Simulation summary

surface reaction CH₃C(C)CH₂_ads → CH₃C(C)CH_ads + H_ads on single-crystal Ru(0001) by r²SCAN+rVV10//rev-vdW-DF2 (remark: the same calculation in rev-vdW-DF2 missed its lab check) => reaction barrier measured from the adsorbed reactant 0.34 eV
ScCoB4 (Pbam), r2SCAN structure, axes c < a < b by PBEsol + Boltzmann transport with a constant mean free path (remark: the same calculation in r2SCAN missed its lab check; the mean Hall coefficient's sign depends on the scattering that is assumed) => ordinary Hall coefficient for B ∥ a and ω_cτ ≪ 1 at 295 K (R_H < 0 for electrons) -0.957 ×10⁻¹⁰ m³/C, ordinary R_H (B ∥ b, B → 0, 295 K) 3.06 ×10⁻¹⁰ m³/C, low-field ordinary R_H (295 K, H ∥ c) -4.01 ×10⁻¹⁰ m³/C, 295 K ordinary Hall coeff. (low field, avg. over directions, − for electrons, + for holes) -0.638 ×10⁻¹⁰ m³/C
Ni at the bcc Mo Σ9 (114)[11̄0] symmetric tilt GB, 0.84 nm² per solute atom by DFT (r2SCAN) (remark: only its sign was checked against measurements) => Rice-Wang strengthening energy per solute atom (positive = strengthening, negative = embrittling), solute in its most stable site on either fracture surface -0.01 eV, Δ(2γ_int), solute at its most stable site on either fracture surface 0.00 J m-2
Nb_Mo + H adatom pair in a suspended 2H-MoS₂ monolayer by r²SCAN+rVV10 (remark: the same atoms are lower as another defect; not checked against measurements) => formation energy when neutral (from bcc Nb, H2 gas and bcc Mo) -0.30 eV
the aqueous cleavage of the Si-O bond of SiF3-OSi(CH3)3 (a cluster model of a silylated oxide or low-k film) by F⁻, 3 further explicit waters, etchant at 1 mol/L, associative path by LC-ωPBE-D3(BJ)/SMD//B3LYP-D4 (remark: this method missed its lab check) => Δ‡G at 25 °C (greatest increase from the reactants or any preceding local minimum) 43.8 kJ mol⁻¹, lg(k/s⁻¹) per bond from Eyring theory at 25 °C and c(etchant) = 1 mol/L 5.1
a-Al₂O₃ (7.2 OH/nm²), reaction [C3H7O]* + Mo(CO)6 → [C3H7O]Mo(CO)5* + CO at a full inhibitor layer of isopropanol (bound by iPrOH + OH* → C3H7O* + H2O; 3.6 per nm²), 1.11 nm² supercell, gas pressure 10 Pa by transition-state theory on ωB97M-V//r²SCAN+rVV10 (remark: not checked against measurements; one patch of a glass that a learned potential made; the slab has a lower form; with estimated vibrations) => Arrhenius parameter E_a for the rate constant from the adsorbed state at 250 °C 1.60 eV, lg(k/s⁻¹) for the reaction starting from the adsorbed state, 250 °C -3.1, log10 k_r (reverse reaction, k_r in s⁻¹) at 250 °C 10.4, log10 γ (γ = reaction probability per collision) at 250 °C -15.1
gas-phase reaction Ni(tmeda)Cl2 → Ni(tmeda)Cl + Cl, tmeda: tetramethylethylenediamine by a collision-limit estimate on PBE0-D3(BJ) with Lindemann falloff (remark: not checked against measurements) => log10 of the upper-bound first-order rate constant (s⁻¹) at 300 °C under 100 Pa of N₂ -15.6
β-Si3N4 (P63/m), interstitial Fe, charge -2, spin 1, about Cs symmetry, nucleus: Si with 4 N at 1.71 to 1.79 Å and 1 Fe at 2.35 Å, 2.35 Å from the atom with the most spin by DD-PBE0 on HSE06 geometries => spin density integrated over the atom's Voronoi cell -0.016 electrons
Cl-terminated Si(001)-(2×1), reaction PH3(g) + Cl* → PH2* + HCl(g) (exchange with a surface group; the two bonds swap partners) at a surface Ge atom next to Ge, surface supercell of 2.36 nm² by HSE06-D3(BJ)//r²SCAN+rVV10 (remark: not checked against measurements) => adsorption energy before reaction (negative if bound) -0.17 eV, reaction energy after desorption of the gaseous product, relative to the separated reactants 0.07 eV, reaction energy ΔE, separated reactants → adsorbed products (before desorption) 0.33 eV
Si nitride Si-N bond cleavage by H₃PO₄ + H₃O⁺ (Si(NHSiH₃)₂(OH)-NHSiH₃ cluster, water as solvent), 3 further explicit waters, etchant at 1 mol/L, its parts already together, a second alternative to the lowest path found, associative path by ωB97M-V/SMD//B3LYP-D4 (remark: this method missed its lab check; ωB97M-V's Si-N barriers are far below those from measured etch rates) => Δ‡G at 25 °C (greatest increase from the reactants or any preceding local minimum) 43.3 kJ mol⁻¹
gas-phase reaction Ti(N(CH3)2)4 → TiH(N(CH3)2)3 + CH3NCH2 by ωB97M(2)//PBE0-D3(BJ) (remark: the same calculation in ωB97M-V missed its lab check on main-group barriers) => activation enthalpy ΔH‡ at 298 K, one step 197.1 kJ mol⁻¹
one Sb atom on free-standing graphene with a trivacancy, where it lands, in a periodic sheet of 69 atoms by r²SCAN+rVV10 => work function of the face carrying the atom 4.50 eV